First-principles data

Crystal & Case & Method & Remark & Arrhenius activation energy of the reaction from the adsorbed state (250 °C) [eV] & Log10 of the rate constant of the reaction from the adsorbed state in s⁻¹ (250 °C) & Log10 of the reverse rate constant in s⁻¹ (250 °C) & Log10 of the reaction probability per collision (250 °C) \\
\hline
amorphous SiO2 with 4.1 F per nm² & reaction Mo(CO)6 → Mo(CO)5* + CO, 1.45 nm² cell, gas at 10 Pa & transition-state theory on optB88-vdW//r2SCAN+rVV10 & r2SCAN+rVV10 missed its lab check on sticking probabilities; one patch of a glass that a learned potential made; the saddle may be that of another motion; the slab has a lower form & 1.57 & -0.7 & 11.0 & -10.9 \\